DFT results

| Formula | Symmetry | System | Theory | Remark | ε(+1/0) − Ev [eV] | Ec − ε(+1/0) [eV] | ε(0/-1) − Ev [eV] | Ec − ε(0/-1) [eV] | ε(-1/-2) − Ev [eV] | Ec − ε(-1/-2) [eV] |
|---|---|---|---|---|---|---|---|---|---|---|
| h-BN | P63/mmc | Na(B) | DD-RSH-CAM | a charge may not be stable | 1.35 | 5.38 | 3.54 | 3.19 | 4.14 | 2.59 |